Sc-In compound ScIn3 in No. 225 / HSE06 / average DOS within approximately ±0.2 eV of the Fermi level 0.599 states/eV per atom / avg. Fermi velocity v_F 8.099 10⁵ m/s
Y-Pt-Ni-Ga compound Y3Pt2NiGa3 in No. 189 / PBEsol (remark: doubtful) / average DOS within approximately ±0.2 eV of the Fermi level 0.719 states/eV per atom
Ti-Ag-Zn-Cd compound TiAgZnCd in No. 99, cell parameters taken from TiAgZnIn / r²SCAN / average DOS within approximately ±0.2 eV of the Fermi level 0.702 states/eV per atom / avg. Fermi velocity v_F 4.114 10⁵ m/s / direction-averaged Drude plasma frequency 4.752 eV / in-plane Drude plasma frequency 4.840 eV / free-carrier plasma energy in the c direction 4.571 eV / direction-averaged resistivity scaling figure of merit (ρ_0λ) 10.82 10⁻¹⁶ Ω m²
lanthanum aluminum silicide LaAl2Si2 in No. 164 / rMS-RPBEl / average DOS within approximately ±0.2 eV of the Fermi level 0.375 states/eV per atom
Ge2MnSe4 in No. 166, pressurized to 3 GPa / r²SCAN / average DOS within approximately ±0.2 eV of the Fermi level 0.380 states/eV per atom / spin polarization around the Fermi energy 48.93 % / largest local magnetic moment (spin contribution) 3.918 μB
Sr-Y compound Sr2Y in No. 139, cell parameters taken from Sr2Ca / rSCAN (remark: doubtful) / average DOS within approximately ±0.2 eV of the Fermi level 2.046 states/eV per atom
Ag-Au compound Ag5Au in No. 47 / PBEsol / average DOS within approximately ±0.2 eV of the Fermi level 0.252 states/eV per atom
tantalum nickel silicide TaNiSi in No. 216, +2% isotropic strain within the (001) plane / HSE06 / average DOS within approximately ±0.2 eV of the Fermi level 0.500 states/eV per atom / avg. Fermi velocity v_F 5.129 10⁵ m/s / energy relative to the unstrained structure 9.727 meV per atom / mean in-plane normal stress in the tension-positive convention 5.512 GPa
Fe6GaGe in P4/mmm / AM05 / average DOS within approximately ±0.2 eV of the Fermi level 0.531 states/eV per atom / spin polarization around the Fermi energy -64.41 % / largest local magnetic moment (spin contribution) 2.323 μB
yttrium vanadium boride YVB4 in No. 191 / LDA / average DOS within approximately ±0.2 eV of the Fermi level 0.200 states/eV per atom / G_Hill 230.9 GPa / polycrystalline Young's modulus (Hill) 522.3 GPa / elastic constant C11 567.0 GPa / elastic constant C12 50.28 GPa / elastic constant C13 111.5 GPa
Ba-Na-Mg compound BaNa2Mg in No. 225 / LDA+SOC / average DOS within approximately ±0.2 eV of the Fermi level 0.949 states/eV per atom / avg. Fermi velocity v_F 3.368 10⁵ m/s
calcium osmium platinum silicide CaOsPtSi2 in No. 119 / MS1 / average DOS within approximately ±0.2 eV of the Fermi level 0.298 states/eV per atom